DFT results

crystal & system & method & remark & harm. freq. [cm-1] \\
\hline
α-cristobalite SiO2(101) with 4.9 single silanols per nm² & band of the bend of OH bonded to Si (mixed with the rock of CH3 bonded to N; antisymmetric N-C stretch of CH3 bonded to N; the higher in wavenumber of 2 such; one mode per cell) at the reacting site before the step O-Hf(C5H5)(NMe2)2* → O-HfH(C5H5)(NMe2)* + MeN=CH2 (earlier: HfCp(NMe2)3 binds at O-H and loses NMe2 as HNMe2), 1.6 nm² cell & r²SCAN+rVV10 & such values missed their lab check in r2SCAN+rVV10 & 1186 \\